Calculated properties

With TASK, we obtain for Be₃ZnS₃Te in Pm an effective mass of electrons of 0.47 m_0.
Calculations on AlSnO₃ in P3̄1m with DFT-r2SCAN yield an effective mass of electrons of 0.35 m_0.
Calculations on C8H6Cl4 in P-1 (on the lattice of C8H6Br4) with HSE06+D3(BJ) (remark: doubtful) yield an effective mass of electrons of 2.86 m_0.
Calculations on 3R-YCuO₂ (+3% (0001) biaxial strain, out-of-plane dimension fixed) with OFR2 yield an effective mass of electrons of 0.74 m_0.
With DFT-PBEsol, we obtain for Li8SnSiO8 in Amm2 an effective mass of electrons of 0.65 m_0.
With EV93, we obtain for Pb2MgSe3 in Immm (+3% biaxial strain in the (001) plane, other dimensions held) an effective mass of electrons of 0.23 m_0.
With rVV10, we obtain for Bi₂SbGaS₆ in R3m (at 1.5 GPa) an effective mass of electrons of 0.25 m_0.
With DFT-HSE06, we obtain for SrPdSb₂O₆ in R3 an effective mass of electrons of 1.10 m_0.
Calculations on SrSnF6 in R-3m with vdW-DF2 yield an effective mass of electrons of 0.61 m_0.
With DFT-PBEsol, we obtain for MgBi₂O₄ in C2/m (constrained to the CdBi₂O₄ lattice) (remark: doubtful) an effective mass of electrons of 0.54 m_0.
With DFT-r2SCAN, we obtain for CH4N2Se in Pmc21 (+5.4% shear strain between [100] and [001]) an effective mass of electrons of 1.94 m_0.
Calculations on NaLiZnS₂ in P3m1 with HSE12 yield an effective mass of electrons of 0.23 m_0.
With DFT-PBEsol, we obtain for ScZn2SbO6 in R3 an effective mass of electrons of 0.31 m_0.
Calculations on Na2SnBrI3 in I4mm (at 1.5 GPa) with DFT-PBEsol yield an effective mass of electrons of 0.10 m_0.
Calculations on BaNa₂GeSSe₃ in Cm (+1% (001) biaxial strain) with LMBJ yield an effective mass of electrons of 0.63 m_0.
Calculations on Y2O2Te in I4/mmm (+1% biaxial strain in the (110) plane) with DFT-r2SCAN (remark: doubtful) yield an effective mass of electrons of 1.67 m_0.